formula; symmetry; case; method; maximum phase-matched effective nonlinear coefficient at 1064 nm [pm/V]; phase-matched figure of merit d_eff²/n³ at 1064 nm [pm²/V²]; orientationally averaged second-order non-linear coefficient d for a 1064 nm pump [pm/V]; largest second-harmonic d coefficient for all-parallel polarisations at a fundamental wavelength of 1064 nm [pm/V]
hexagonal SrB2O3F2; No. 185; wavelength: 1064; at 1064 nm, r2SCAN carried to HSE06's gap by Miller's rule; 0.20; 0.01; 0.58; 1.43
rhombohedral BiAlO3; R3c; wavelength: 1064; at 1064 nm, r2SCAN carried to HSE06's gap by Miller's rule; 0.00; 0.00; 8.66; 12.18